DFT results

Pb2LaF7 (lead lanthanum fluoride) (Cm, no. 8), element: F, temperature: 800, vacancies: 0
functional: PET-MAD corrected by r²SCAN, by classical dynamics
remark: from simulated cells that differ widely
log D_tr (or upper bound) for F in the ideal lattice from DFT-corrected MLIP MD at T = 800 K: -5.90 cm²/s
base-10 logarithm of the partial ionic conductivity of fluorine at 800 K with no defects introduced (value or upper bound): -0.76 log₁₀ of S/cm

CaSn2F6 (calcium tin fluoride) (P-1, no. 2)
functional: PET-MAD corrected by r²SCAN+rVV10, by classical dynamics
remark: an upper limit
log D_tr (or upper bound) for F in the ideal lattice from DFT-corrected MLIP MD at T = 800 K: -8.12 cm²/s
base-10 logarithm of the partial ionic conductivity of fluorine at 800 K with no defects introduced (value or upper bound): -3.02 log₁₀ of S/cm

Ra5Cl2F8 (I4/mmm, no. 139)
functional: PET-MAD corrected by r²SCAN, by classical dynamics
remark: an upper limit
log D_tr (or upper bound) for F in the ideal lattice from DFT-corrected MLIP MD at T = 800 K: -8.52 cm²/s
base-10 logarithm of the partial ionic conductivity of fluorine at 800 K with no defects introduced (value or upper bound): -3.82 log₁₀ of S/cm